[DFT-HSE06] orthorhombic lanthanum tantalate (No. 33): theoretical band gap = 4.9 eV
[DFT-r2SCAN] orthorhombic RaSiO3 (No. 19): theoretical band gap = 4.8 eV
[DFT-HSE06] tetragonal Cu2ZnTiTe4 (No. 111): theoretical band gap = 1.9 eV
[DFT-HSE06] tetragonal HgCdZn2S4 (No. 121): theoretical band gap = 2.0 eV
[DD-r2SCANH with spin-orbit coupling] trigonal MgTiSb2F12 (No. 143): theoretical band gap = 7.4 eV
[DFT-HSE06] KNaPtO2 (Pmmn): theoretical band gap = 2.8 eV
[HSE06+D3] rhombohedral InGaTe2 (No. 160): theoretical band gap = 0.8 eV
[DFT-r2SCAN] rhombohedral Sc3AsSe2 (No. 166): theoretical band gap = 0.0 eV
[r2SCAN+rVV10] PdSeS (P212121): theoretical band gap = 0.1 eV; vs measured: PdSeS (PdS2 type): band gap = 0.65 eV
[DFT-HSE06] KScS2 (R-3m): theoretical band gap = 2.8 eV
[DD-r2SCANH with spin-orbit coupling] tetragonal Zr2TiGeO8 (No. 82): theoretical band gap = 5.5 eV
[DFT-HSE06] Ca3YB8O15N (P63): theoretical band gap = 5.6 eV
[DFT-HSE06] Na2CuSbSe4 (I-42m): theoretical band gap = 1.3 eV
[HSEsol] KCaBrCl4 (Pna21): theoretical band gap = 3.6 eV
[DFT-r2SCAN] monoclinic CaCu2NiV2O8(OH)2 (No. 4): theoretical band gap = 1.0 eV
[DFT-r2SCAN] rhombohedral Tb6BeI12 (No. 148) (remark: 4f levels left out): theoretical band gap = 0.6 eV